Computed values

rev-vdW-DF2 gives TiO(CH<sub>3</sub>CH(CH<sub>3</sub>)O)3/TiN(100) (N/Ti-terminated) a shortest Ti–N bond length between adsorbate and surface of 1.90 Å, a shortest bond from adsorbate Ti to surface Ti of 2.80 Å, a shortest O–Ti bond length between adsorbate and surface of 1.89 Å, a r(C–C) within the adsorbate of 1.53 Å, a max. Ti-O bond length (adsorbate) of 2.06 Å and a max. C-O bond length (adsorbate) of 1.43 Å.